oxygen vacancy near the SiO₂/GaN(11̄00) interface, 3.9 Å into the amorphous SiO2 from interface 1, at a site bonded to 2 Si / r²SCAN (remark: one site in one model; the same calculation in HSE06 missed its lab check) / Et − Ev (+2/0), GaN: 0.36 eV